Calculated properties

Compound	Space group	Case	Functional	Remark	Result
C1 Hf1 N1 Zr1(0 1 0) slab	#11	film thickness 4.9 Å	PBE	-	density of states within about 0.2 eV of the Fermi level 0.409 states/eV per atom
Ga2AlNAs2	I-4m2	(100) surface, 7.5 Å film	LDA	-	work function 4.91 eV
mullite-type Bi₂Al₄O₉	-	neutral Bi monovacancy, 30-atom supercell	PBEsol	-	calculated widest gap near the Fermi level 3.008 eV; calculated gap between filled and empty levels 0.000 eV
Tl-Ag compound TlAg	#221	-	r2SCAN+D3(BJ)	-	shear modulus (Hill average) 1.93 GPa; Young's modulus (Hill average) 5.72 GPa; Poisson's ratio (Hill average) 0.483
hafnium zirconium nitride (Hf₂Zr₂N₃)	#160	-	PET-MAD-S 1.6 (machine-learned potential)	-	volume 13.6 Å³ per atom
Al2 N1 P1	#156	-	vdW-DF-C09	doubtful: it includes the strain energy of another functional's geometry	formation energy -0.80 eV per atom
ordered Sc₀.₆In₀.₄N(1 0 0) slab	#12	film thickness 4.7 Å	LDA	-	work function 4.00 eV
Au-Cu-Sn compound AuCuSn₂	#58	(0 1 0) facet, film thickness 14.6 Å	rev-vdW-DF2	-	work function 4.45 eV